[PBE] BaSrTa2N2O4 (#121) (remark: doubtful: the cell and its end members may not have kept one structure): energy of mixing from SrTaNO2 and BaTaNO2 in the I4/mcm structure = 11.20 meV/atom